When a 2D sheet of monoclinic Ga₃SeS₂ [No. 8] (2-layer stack) is calculated with r2SCAN+D3(BJ), the computed Eg is 2.26 eV.